Calculated properties

HSE06-D3(BJ)//r2SCAN+rVV10 predicts that the reaction GeH3* → GeH* + H2(g) (elimination from an adsorbed fragment; the group's H leaves with one of its own H atoms) at two bonded surface atoms (Si-GeH3 and Si-H) on otherwise H-covered Si(110) (1.25 nm² cell) (remark: not checked against measurements; a higher saddle may lie on the way; the saddle covers only part of the step; the surface rearranged as it relaxed) has a reaction barrier of 1.75 eV and a reverse barrier from the adsorbed products of 0.50 eV.
r2SCAN+rVV10 predicts that the etch step (*N)SiF3 + H2O(g) → *NH + SiF3(OH)(g) (H2O breaking the last Si-N back bond; once the site has reacted with 2 HF) on amorphous Si3N4 surface with 4.3 F/nm² and 4.3 NH/nm² (four-coordinate Si site, Si-F = 1.57/1.57/1.58 Å and Si-N = 1.68 Å in the initial state, 1.68 Å bond dissociates, 1.16 nm² periodic cell) (remark: this method missed its lab check on barriers; a higher saddle may lie on the way; its edge-sharing tetrahedra may be unusually reactive; one patch of a glass that a learned potential made; one site of one small amorphous model; the reference surface relaxed to a lower form; the surface is metastable, as it has a lower form) has an activation energy E_a with respect to the adsorbed reactant state of 1.33 eV, a barrier height relative to the separated reactants of 0.63 eV and a reverse barrier from the adsorbed products of 1.15 eV.
HSE06-D3(BJ)//r2SCAN+rVV10 gives the reaction BuSH → SBu* + H* (by S-H scission; BuSH = butanethiol) on amorphous HfO2 surface bearing 6.7 OH groups per nm² (1.19 nm² supercell) (remark: r2SCAN+rVV10 missed its lab check on barriers; one patch of a glass that a learned potential made) a reaction barrier from the adsorbed state of 0.31 eV and a TS energy relative to separated reactants of -0.96 eV.
RPBE//r2SCAN+rVV10 predicts that the etch step (*O)2SiF(OH) + HF(g) + H2O(g) → (*O)SiF2(OH) + *OH + H2O(g) (HF breaking the Si-O back bond, with H2O as the proton's relay) on OH-covered SiO2 (0001) surface (α-quartz model) with 9.7 silanediol-type hydroxyls per nm², counted as OH (1.44 nm² surface cell) (remark: r2SCAN+rVV10 missed its lab check on barriers; a higher saddle may lie on the way; the saddle covers only a later part of the step) has an energy barrier from the adsorbed state of 1.76 eV and a TS energy relative to separated reactants of 1.33 eV.
r2SCAN+rVV10 predicts that the etch step F2(g) → F (on a further Si) + F (on its neighbour Ge and the site's own Ge), with the surface's Ge-Ge (the named bond) parted (the first reaction of F2 near the Ge-Ge back bond of (*Ge)2(*SiH)GeH) on Si0.5Ge0.5(100)-2×1 capped with one H per dimer atom (1.22 nm² surface cell) (remark: this method missed its lab check on barriers; another bond may react more easily; no saddle was found; one random arrangement of the alloy) has an E_a from the initial state of the path of 0.00 eV.
HSE06-D3(BJ)//r2SCAN+rVV10 gives the reaction O-H* + B2H6 → O-B2H5* + H2 (first ligand exchange) on hydroxylated α-Al2O3 substrate, (0001) face, bridging OH site density 15.3 nm⁻² (1.37 nm² surface cell) (remark: r2SCAN+rVV10 missed its lab check on barriers; a lower path may exist; other bonds change too) a forward barrier from an intermediate state of 2.20 eV, a transition state energy with respect to the isolated reactants of 1.45 eV, a reverse barrier from the adsorbed products of 0.53 eV and an overall kinetic barrier for reaction and desorption (largest cumulative climb between any state and a later one) of 2.20 eV.
HSE06-D3(BJ)//r2SCAN+rVV10 gives the reaction CH3* → CH2* + H* (decomposition of an adsorbed fragment; the group's H moves to a surface C atom that is bonded to its site) at two bonded surface atoms (Si-CH3 and bare C) on otherwise hydrogen-covered 4H-SiC(11-20) (1.07 nm² surface cell) (remark: r2SCAN+rVV10 missed its lab check on barriers) a reaction barrier of 1.92 eV and a barrier for the reverse reaction of 1.91 eV.